First-principles data

Task: estimate the r²SCAN+rVV10 result for a Pca2_1 ZrO2 (001) slab in vacuum (6 cation layers) (polar axis: c, cell area: 27 Å², H2O uptake: 1 per face per cell, face labels: as-cut polarization) (remark: not checked against measurements; the film left that phase as it relaxed, and what it became depends on the search).
Answer: excess stress per face along the cell's 5.06 Å edge (positive if tensile) -2.94 N/m and excess stress per face perpendicular to the cell's 5.06 Å edge (positive if tensile) 3.13 N/m